Computed values

r2SCAN predicts that Au$_{5}$Ba in P6/mmm (+3% uniaxial strain along [1-100]) has an energy relative to the unstrained cell of 0.693 meV/atom and a uniaxial stress, positive in tension of 0.675 GPa.